Co₂Sn₃Te₃ [R-3, no. 148] | r2SCAN shifted to the HSE06 gap | theoretical absorption threshold measured from the band-gap energy 0.12 eV | direct optical absorption onset E_onset at 10 μm⁻¹ 1.62 eV | absorption coefficient at 589 nm from direct transitions 46 per μm | ideal PCE at 0.5 μm absorber thickness (direct transitions only) 28.6 %
CuC₁₀N₂H₆I₄Br₂ [P-1, no. 2] | r2SCAN+rVV10 shifted to the HSE06 gap | theoretical absorption threshold measured from the band-gap energy 0.28 eV | direct optical absorption onset E_onset at 10 μm⁻¹ 3.78 eV | absorption coefficient at 589 nm from direct transitions 0.00 per μm | ideal PCE at 0.5 μm absorber thickness (direct transitions only) 6.9 %
AuNSr₂ [R-3m, no. 166] | r2SCAN shifted to the HSE06 gap | theoretical absorption threshold measured from the band-gap energy 0.03 eV | direct optical absorption onset E_onset at 10 μm⁻¹ 2.08 eV | absorption coefficient at 589 nm from direct transitions 11 per μm | ideal PCE at 0.5 μm absorber thickness (direct transitions only) 31.6 %
AsBa₈Br₄P₃ [R-3m, no. 166] | r2SCAN+rVV10 shifted to the HSE06 gap | theoretical absorption threshold measured from the band-gap energy 0.03 eV | direct optical absorption onset E_onset at 10 μm⁻¹ 2.52 eV | absorption coefficient at 589 nm from direct transitions 6.1 per μm | ideal PCE at 0.5 μm absorber thickness (direct transitions only) 25.6 %
AsGaSeSi [P3m1, no. 156] | r2SCAN+rVV10 shifted to the HSE06 gap | theoretical absorption threshold measured from the band-gap energy 0.95 eV | direct optical absorption onset E_onset at 10 μm⁻¹ 2.90 eV | absorption coefficient at 589 nm from direct transitions 0.63 per μm | ideal PCE at 0.5 μm absorber thickness (direct transitions only) 12.1 %
PbS2 [Pnnm] | r2SCAN shifted to the HSE06 gap with spin–orbit coupling | theoretical absorption threshold measured from the band-gap energy 0.28 eV | direct optical absorption onset E_onset at 10 μm⁻¹ 1.46 eV | absorption coefficient at 589 nm from direct transitions 18 per μm | ideal PCE at 0.5 μm absorber thickness (direct transitions only) 22.7 %
RuGa2 [Fddd] | r2SCAN shifted to the HSE06 gap | theoretical absorption threshold measured from the band-gap energy 0.94 eV | direct optical absorption onset E_onset at 10 μm⁻¹ 1.65 eV | absorption coefficient at 589 nm from direct transitions 70 per μm | ideal PCE at 0.5 μm absorber thickness (direct transitions only) 7.7 %
NiRhTeO6 [P42nm] | r2SCAN+U shifted to the HSE06 gap | theoretical absorption threshold measured from the band-gap energy 0.07 eV | direct optical absorption onset E_onset at 10 μm⁻¹ 1.59 eV | absorption coefficient at 589 nm from direct transitions 11 per μm | ideal PCE at 0.5 μm absorber thickness (direct transitions only) 29.0 %
PbSe₃ [P2₁/m, no. 11] | r2SCAN+rVV10 shifted to the HSE06 gap | theoretical absorption threshold measured from the band-gap energy 0.13 eV | direct optical absorption onset E_onset at 10 μm⁻¹ 0.93 eV | absorption coefficient at 589 nm from direct transitions 31 per μm | ideal PCE at 0.5 μm absorber thickness (direct transitions only) 12.7 %
AgMg₂NpO₆ [R3, no. 146] | r2SCAN shifted to the HSE06 gap with spin–orbit coupling | theoretical absorption threshold measured from the band-gap energy 0.05 eV | direct optical absorption onset E_onset at 10 μm⁻¹ 1.89 eV | absorption coefficient at 589 nm from direct transitions 33 per μm | ideal PCE at 0.5 μm absorber thickness (direct transitions only) 21.7 %
Ag₃CsK₂Sb₂ [R-3m, no. 166] | r2SCAN+rVV10 shifted to the HSE06 gap | theoretical absorption threshold measured from the band-gap energy 0.03 eV | direct optical absorption onset E_onset at 10 μm⁻¹ 2.15 eV | absorption coefficient at 589 nm from direct transitions 7.7 per μm | ideal PCE at 0.5 μm absorber thickness (direct transitions only) 29.0 %
La₃NTe₃ [C2/m, no. 12] | r2SCAN+rVV10 shifted to the HSE06 gap | theoretical absorption threshold measured from the band-gap energy 0.33 eV | direct optical absorption onset E_onset at 10 μm⁻¹ 2.70 eV | absorption coefficient at 589 nm from direct transitions 1.5 per μm | ideal PCE at 0.5 μm absorber thickness (direct transitions only) 17.0 %